Calculated properties

When BiMg30MnO32 (bismuth magnesium manganese oxide) (No. 123) is calculated with r2SCAN+U, the Mg–O nearest-neighbor distance is 1.86 Å, the Mn–O nearest-neighbor distance is 2.15 Å and the Bi–O nearest-neighbor distance is 2.30 Å.
We ran r²SCAN on YPd4Si (Cmmm) and found that its Pd–Si nearest-neighbor distance is 2.51 Å and its Y–Pd nearest-neighbor distance is 2.88 Å.
We ran r²SCAN on intermetallic Pd2ZnIn4 (No. 166) and found that its Pd–Zn nearest-neighbor distance is 2.56 Å and its Pd–In nearest-neighbor distance is 2.74 Å.
We ran r²SCAN on intermetallic Zr3CoBi (No. 11) and found that its smallest cobalt–cobalt separation d_min is 2.35 Å, its Zr–Co nearest-neighbor distance is 2.40 Å and its Zr–Bi nearest-neighbor distance is 3.01 Å.
We ran r²SCAN on GaInTeO6 (No. 163) and found that its Te–O nearest-neighbor distance is 1.93 Å, its Ga–O nearest-neighbor distance is 1.97 Å and its In–O nearest-neighbor distance is 2.20 Å.
We ran r²SCAN on intermetallic Hf5Ga2Bi (No. 140) and found that its Hf–Ga nearest-neighbor distance is 2.79 Å and its Hf–Bi nearest-neighbor distance is 3.01 Å.
We ran r²SCAN on NiMnN2 (nickel manganese nitride) (No. 122) and found that its Mn–N nearest-neighbor distance is 1.84 Å and its Ni–N nearest-neighbor distance is 1.92 Å.
We ran r2SCAN+rVV10 on Cd2SnS4 (cadmium tin sulfide) (No. 82) and found that its Sn–S nearest-neighbor distance is 2.41 Å and its Cd–S nearest-neighbor distance is 2.54 Å.
When intermetallic RuIr2Ga4 (No. 139) is calculated with r²SCAN, the Ir–Ga nearest-neighbor distance is 2.58 Å and the Ru–Ga nearest-neighbor distance is 2.58 Å.
We ran r2SCAN+rVV10 on Cu6Ag6Sb4TeSe12 (No. 217) and found that its Cu–Se nearest-neighbor distance is 2.32 Å, its Cu–Te nearest-neighbor distance is 2.52 Å, its Sb–Se nearest-neighbor distance is 2.58 Å and its Ag–Se nearest-neighbor distance is 2.62 Å.
When Os2La2Ge2C (No. 12) is calculated with r²SCAN, the Os–C nearest-neighbor distance is 1.89 Å, the Os–Ge nearest-neighbor distance is 2.48 Å and the La–C nearest-neighbor distance is 2.80 Å.
We ran r²SCAN on Cs3Sn2S2O8Cl3 (No. 12) and found that its S–O nearest-neighbor distance is 1.46 Å, its Sn–O nearest-neighbor distance is 2.23 Å, its Sn–Cl nearest-neighbor distance is 2.52 Å and its Cs–O nearest-neighbor distance is 3.04 Å.
We ran r2SCAN+rVV10 on MgCrO4·5H2O (No. 2) and found that its O–H nearest-neighbor distance is 0.97 Å, its Cr–O nearest-neighbor distance is 1.63 Å and its Mg–O nearest-neighbor distance is 2.02 Å.
When Ag2CoI4 (silver cobalt iodide) (No. 121) is calculated with r2SCAN+U+rVV10, the Co–I nearest-neighbor distance is 2.62 Å and the Ag–I nearest-neighbor distance is 2.81 Å.
When CrPa8S17 (chromium protactinium sulfide) (No. 12) is calculated with r²SCAN, the Cr–S nearest-neighbor distance is 2.35 Å and the Pa–S nearest-neighbor distance is 2.73 Å.
When intermetallic Tm3Os (No. 62) is calculated with r²SCAN, the Tm–Os nearest-neighbor distance is 2.69 Å.
When Pt4Ba2Ge3Sb (No. 115) is calculated with r²SCAN, the Pt–Ge nearest-neighbor distance is 2.59 Å, the Pt–Sb nearest-neighbor distance is 2.66 Å and the Ba–Pt nearest-neighbor distance is 3.41 Å.
We ran r²SCAN on Ga2Cu2PdNiTi2 (No. 115) and found that its Ti–Cu nearest-neighbor distance is 2.55 Å, its Ti–Ni nearest-neighbor distance is 2.55 Å, its Cu–Ga nearest-neighbor distance is 2.56 Å, its Ni–Ga nearest-neighbor distance is 2.56 Å and its Pd–Ga nearest-neighbor distance is 2.64 Å.
We ran r²SCAN on Ti6BSb2 (No. 189) and found that its Ti–B nearest-neighbor distance is 2.36 Å and its Ti–Sb nearest-neighbor distance is 2.80 Å.
We ran r2SCAN+rVV10 on RbLuSiS4 (Pnma) and found that its Si–S nearest-neighbor distance is 2.09 Å, its Lu–S nearest-neighbor distance is 2.67 Å and its Rb–S nearest-neighbor distance is 3.18 Å.
We ran r²SCAN on Pt3Ge (platinum germanide) (No. 63) and found that its Pt–Ge nearest-neighbor distance is 2.36 Å.
We ran r2SCAN+rVV10 on RhTe2S6 (No. 12) and found that its Rh–S nearest-neighbor distance is 2.35 Å and its Te–S nearest-neighbor distance is 2.49 Å.
When C6H20N2O9Pt (No. 2) is calculated with r2SCAN+rVV10, the H–O nearest-neighbor distance is 0.97 Å, the N–H nearest-neighbor distance is 1.02 Å, the H–C nearest-neighbor distance is 1.09 Å, the C–O nearest-neighbor distance is 1.24 Å, the smallest carbon–carbon separation d_min is 1.51 Å and the Pt–O nearest-neighbor distance is 1.99 Å.
We ran r²SCAN on AgPoF6 (No. 225) and found that its Po–F nearest-neighbor distance is 2.10 Å and its Ag–F nearest-neighbor distance is 2.24 Å.
We ran r²SCAN on Ho4NiB14 (holmium nickel boride) (No. 128) and found that its smallest boron–boron separation d_min is 1.66 Å, its Ni–B nearest-neighbor distance is 2.15 Å and its Ho–B nearest-neighbor distance is 2.65 Å.
We ran r2SCAN+rVV10 on La2Te3 (lanthanum telluride) (No. 167) and found that its La–Te nearest-neighbor distance is 3.19 Å.
We ran r²SCAN on intermetallic HfTi5Rh6 (No. 71) and found that its Ti–Rh nearest-neighbor distance is 2.59 Å and its Hf–Rh nearest-neighbor distance is 2.81 Å.
We ran r²SCAN on Ti2Ta2C3 (titanium tantalum carbide) (No. 12) and found that its Ti–C nearest-neighbor distance is 2.12 Å and its Ta–C nearest-neighbor distance is 2.13 Å.
When DyHCl2 (No. 194) is calculated with r2SCAN+rVV10, the Dy–H nearest-neighbor distance is 2.14 Å and the Dy–Cl nearest-neighbor distance is 2.77 Å.
When Hf3TiIn4 (Pmna) is calculated with r²SCAN, the Hf–In nearest-neighbor distance is 3.10 Å, the Hf–Ti nearest-neighbor distance is 3.10 Å and the smallest indium–indium separation d_min is 3.10 Å.
We ran r2SCAN+rVV10 on SbAtBr2 (C2/m) and found that its Sb–Br nearest-neighbor distance is 2.81 Å and its Sb–At nearest-neighbor distance is 3.08 Å.
When intermetallic Ti4CrTc5 (No. 123) is calculated with r²SCAN, the Cr–Tc nearest-neighbor distance is 2.59 Å and the Ti–Tc nearest-neighbor distance is 2.64 Å.